Computed values

Sr2Pd4AsP3 (P-4m2) | DFT-r2SCAN | phosphorus 3p occupation number per atom: 3.9 | EF-referenced center of mass of the occupied P 3p partial DOS: -3.65 eV
BaNiMo₂O₈ (barium nickel molybdenum oxide) (R3̄) | r2SCAN+U | oxygen 2p occupation number per atom: 4.8 | mean energy of the filled oxygen 2p states measured from the valence band edge: -2.36 eV
CaSc(BO3)2 (R-3) | DFT-r2SCAN | scandium 3d occupation number per atom: 1.1 | EF-referenced center of mass of the occupied Sc 3d partial DOS: -3.03 eV | boron 2p occupation number per atom: 1.0 | EF-referenced center of mass of the occupied B 2p partial DOS: -4.17 eV | oxygen 2p occupation number per atom: 4.9 | EF-referenced center of mass of the occupied O 2p partial DOS: -2.55 eV
C8H20AuF6N4P (C2/m) | r2SCAN+rVV10 | nitrogen 2p occupation number per atom: 3.4 | mean energy of the filled nitrogen 2p states measured from the valence band edge: -5.10 eV | hydrogen 1s occupation number per atom: 0.7 | mean energy of the filled hydrogen 1s states measured from the valence band edge: -5.46 eV | gold 5d occupation number per atom: 9.5 | mean energy of the filled gold 5d states measured from the valence band edge: -1.97 eV
FeRh₄PdGa₂ intermetallic (P4/mmm) | DFT-r2SCAN | iron 3d occupation number per atom: 6.4 | EF-referenced center of mass of the occupied Fe 3d partial DOS: -4.01 eV | rhodium 4d occupation number per atom: 8.4 | EF-referenced center of mass of the occupied Rh 4d partial DOS: -2.76 eV | palladium 4d occupation number per atom: 9.2 | EF-referenced center of mass of the occupied Pd 4d partial DOS: -3.06 eV
LaYIr₄Si₄ (lanthanum yttrium iridium silicide) (P4/mmm) | DFT-r2SCAN | lanthanum 5d occupation number per atom: 2.3 | EF-referenced center of mass of the occupied La 5d partial DOS: -3.33 eV | lanthanum 4f occupation number per atom: 0.2 | EF-referenced center of mass of the occupied La 4f partial DOS: -2.36 eV | yttrium 4d occupation number per atom: 2.1 | EF-referenced center of mass of the occupied Y 4d partial DOS: -3.18 eV
Pt1 S1 Se1 (R3̄m) | r2SCAN+rVV10 | platinum 5d occupation number per atom: 8.3 | mean energy of the filled platinum 5d states measured from the valence band edge: -4.14 eV | selenium 4p occupation number per atom: 4.3 | mean energy of the filled selenium 4p states measured from the valence band edge: -3.61 eV | sulfur 3p occupation number per atom: 4.4 | mean energy of the filled sulfur 3p states measured from the valence band edge: -3.41 eV
NaTl₂Cr₃F₁₂ (sodium thallium chromium fluoride) (C2/m) | r2SCAN+U | fluorine 2p occupation number per atom: 5.6 | mean energy of the filled fluorine 2p states measured from the valence band edge: -3.73 eV